* FeLa2O4 in I4/mmm: PBEsol+SOC DOS within ~0.2 eV of EF 0.325 states/eV per atom, largest on-site spin moment 2.568 μB, magnitude of the largest atomic orbital magnetic moment 0.037 μB
* Cu3POSe3 in Cm: hybrid DFT (HSE06) (remark: doubtful: it includes the strain energy of another functional's geometry) formation energy -0.49 eV per atom
* Cs2FeF6 in P-3m1, spins alternating (10-11) planes: DFT (r2SCAN) net magnetic moment μ 0.00 μB/atom
* Pt8Rh in I4/mmm: DFT-PBEsol computed E_gap 0.00 eV
* W2AgLaO8 in I-4, uniaxial [110] strain of +1%: MACE-MPA-0 (machine-learned potential) elastic strain energy 0.138 meV per atom, σ_uniaxial (tensile > 0) 0.298 GPa
* Ag3Au2Ni4 in C2/m: DFT (r2SCAN) volume 14.3 Å³/atom
* ZnInGaSe3Te in P1: hybrid DFT (HSE06) computed lowest direct bandgap 1.955 eV, directionally averaged hole effective mass (harmonic mean) 0.341 m0
* Co3TiB2 in P6/mmm: DFT-PBEsol DOS within ~0.2 eV of EF 0.603 states/eV per atom, spin polarisation near the Fermi level 4.69 %, Voigt–Reuss–Hill shear modulus 146.2 GPa, Young's modulus (Voigt–Reuss–Hill average) 371.3 GPa, elastic stiffness constant C11 452.4 GPa, elastic stiffness constant C12 123.2 GPa
* TiSrF6 in R-3m, with the lattice vectors of SrCrF6: DFT-PBEsol computed lowest direct bandgap 4.591 eV
* V4AlSn in I422: r2SCAN+SOC formation energy 0.17 eV per atom
* C6H4S4 in P-1, at 3 GPa: PBEsol+D3 (remark: doubtful) electron effective mass m* 2.64 m0
* TiWBa2O6 in Fm-3m: hybrid DFT (HSE06) bulk modulus K 188 GPa